Computed values

ReSSe (space group I-4m2), N substituting for S, 1 in 8; AK13 (remark: doubtful); total spin magnetic moment of the cell 0.330 Bohr magnetons; maximum local spin moment 0.055 Bohr magnetons
Sr$_{2}$B$_{2}$S$_{5}$ (space group P1), neutral B antisite on the S site (site 3 of 5), 36-site supercell; r2SCAN meta-GGA; total spin magnetic moment of the cell 1 Bohr magnetons; maximum local spin moment 0.129 Bohr magnetons